DFT results

## cesium tetrachloromercurate (I4/mmm, No. 139)
HSE06 under pressure (with r2SCAN's cells and pressures) results
HSE06 gap's slope with the logarithm of the volume: 4.31 eV
least direct HSE06 gap's slope with the logarithm of the volume: 1.10 eV

## Cs2NiPt2Se4 (Fmmm, No. 69)
HSE06 under pressure (with r2SCAN+rVV10's cells and pressures) results
HSE06 gap's slope with the logarithm of the volume: 1.34 eV
least direct HSE06 gap's slope with the logarithm of the volume: 2.24 eV

## KNaSe2 (P63/mmc, No. 194)
HSE06 under pressure (with r2SCAN+rVV10's cells and pressures) results
HSE06 gap's slope with the logarithm of the volume: 0.15 eV
least direct HSE06 gap's slope with the logarithm of the volume: 0.15 eV

## CuGaI4 (I-4, No. 82)
HSE06 under pressure (with r2SCAN+rVV10's cells and pressures) results
HSE06 gap's slope with the logarithm of the volume: 2.81 eV
least direct HSE06 gap's slope with the logarithm of the volume: 1.65 eV

## KNaTe (Pnma, No. 62)
HSE06 under pressure (with r2SCAN+rVV10's cells and pressures) results
HSE06 gap's slope with the logarithm of the volume: -3.31 eV
least direct HSE06 gap's slope with the logarithm of the volume: -3.31 eV

## Rb2ScGaCl6 (Fm-3m, No. 225)
HSE06 under pressure (with r2SCAN+rVV10's cells and pressures) results
HSE06 gap's slope with the logarithm of the volume: 6.63 eV
least direct HSE06 gap's slope with the logarithm of the volume: 6.63 eV

## Tl4CdI6 (P4/mnc)
HSE06, on r2SCAN+rVV10's cells results
HSE06 gap's slope with the logarithm of the volume: 2.87 eV
HSE06 gap's slope with pressure: -149.9 meV per GPa

## K2TlAc3Se6 (C2/m, No. 12)
HSE06, on r2SCAN+rVV10's cells results
HSE06 gap's slope with the logarithm of the volume: 5.01 eV
HSE06 gap's slope with pressure: -145.8 meV per GPa

## thallium tetrachloroaurate (C2/c, No. 15)
HSE06 under pressure (with r2SCAN+rVV10's cells and pressures) results
HSE06 gap's slope with the logarithm of the volume: 3.84 eV
least direct HSE06 gap's slope with the logarithm of the volume: 3.84 eV

## vacancy-ordered double perovskite Cs2TeBr6 (Fm-3m)
HSE06 under pressure (with r2SCAN+rVV10's cells and pressures) results
HSE06 gap's slope with the logarithm of the volume: 2.43 eV
least direct HSE06 gap's slope with the logarithm of the volume: 1.44 eV

## cesium oxide (Fd-3m, No. 227)
HSE06 under pressure (with r2SCAN+rVV10's cells and pressures) results
HSE06 gap's slope with the logarithm of the volume: -4.90 eV
least direct HSE06 gap's slope with the logarithm of the volume: -6.11 eV

## Ag2Te4IBr (C2, No. 5)
HSE06 under pressure (with r2SCAN+rVV10's cells and pressures) results
HSE06 gap's slope with the logarithm of the volume: 4.22 eV
least direct HSE06 gap's slope with the logarithm of the volume: 3.06 eV